Q: What does r²SCAN give for CoPdCu2 [P-6m2, no. 187]?
A: The computed band gap is 0.00 eV.

Task: estimate the r²SCAN result for Sr7LaV4O16 [P4mm, no. 99].
Answer: computed band gap 0.00 eV

Task: estimate the HSE result for Ca5Al2P6 [Pbam].
Answer: computed band gap 1.19 eV

Q: What does G0W0 with spin-orbit coupling give for Tl2TiO3 [Pnma]?
A: The computed band gap is 3.25 eV.

Q: What does HSE give for Cu3Ge5P6 [I-43m]?
A: The computed band gap is 1.13 eV.

Task: estimate the HSE result for BaSc2Te4 [Pnma, no. 62].
Answer: computed band gap 1.10 eV

Task: estimate the HSE result for Tl2Mg2(SO4)3 [P213, no. 198].
Answer: computed band gap 6.34 eV

Q: What does r²SCAN give for AlS [P2/m]?
A: The computed band gap is 2.12 eV.

Task: estimate the HSE result for Cs5SnBiP2 [P21/c, no. 14].
Answer: computed band gap 1.12 eV

Task: estimate the r²SCAN result for VO2F (vanadium dioxyfluoride) [P21/c, no. 14].
Answer: computed band gap 1.97 eV

Task: estimate the r2SCAN+rVV10 result for K2LiTaSe2S2 [Fmm2, no. 42].
Answer: computed band gap 2.30 eV

Q: What does r²SCAN give for Nb2WO3 [P4/mmm]?
A: The computed band gap is 0.00 eV.

Q: What does GGA-PBEsol give for Y2Tc3Rh [P63/mmc, no. 194]?
A: The computed band gap is 0.00 eV.

Task: estimate the HSE result for Pb3Bi2Te6 [P3112].
Answer: computed band gap 1.03 eV

Task: estimate the r²SCAN result for Hf3ZrNb2Al2 [P-6m2, no. 187].
Answer: computed band gap 0.00 eV

Q: What does HSE give for spinel MnRh2O4?
A: The computed band gap is 2.76 eV.